Within rev-vdW-DF2, the reaction of adsorbed H<sub>2</sub> with adsorbed F to form adsorbed HF and adsorbed H on molybdenum (111) (remark: not checked against measurements) is found to have an energy of reaction with all species adsorbed separately of 0.61 eV.
the reaction CCHCHCO* → CCHCHC* + O* on Rh(111) was studied in optB88-vdW//rev-vdW-DF2 (remark: not checked against measurements), where its energy of reaction with all species adsorbed separately equals 0.02 eV.